Computed values

Co-Ga-Al compound CoGa4Al (I4/mcm) by DFT-r2SCAN => bulk modulus 101 GPa
strontium aluminum arsenide Sr3Al2As4 (C2/c) by r²SCAN+rVV10 => bulk modulus 51 GPa